DFT results

Within PET-OMATPES, in a cluster expansion on structures that the potential relaxed and DFT didn't, zirconium nickel stannide half-Heusler (pair: Sn Zr) is found to have a proportion of antisites at 1000 K predicted by a cluster expansion of machine learning interatomic potential energies of 0.0 % and an E_ord (MLIP-CE) of 454 meV/atom.
rock-salt PbTe (space group Fm-3m) was studied in PET-MAD, in a cluster expansion on structures that the potential relaxed and DFT didn't, where its proportion of antisites at 1000 K predicted by a cluster expansion of machine learning interatomic potential energies equals 0.0 % and its E_ord (MLIP-CE) equals 361 meV/atom.
Within PET-OMat, in a cluster expansion on structures that the potential relaxed and DFT didn't, Pr3SbSe3 (space group R3c) (pair: Sb Se) is found to have a proportion of antisites at 1000 K predicted by a cluster expansion of machine learning interatomic potential energies of 75 % and an E_ord (MLIP-CE) of 3 meV/atom.
Within PET-MAD, in a cluster expansion on structures that the potential relaxed and DFT didn't, disilicon dinitride oxide (space group Ima2) (pair: N O) is found to have a proportion of antisites at 1000 K predicted by a cluster expansion of machine learning interatomic potential energies of 0.0 % and an E_ord (MLIP-CE) of 275 meV/atom.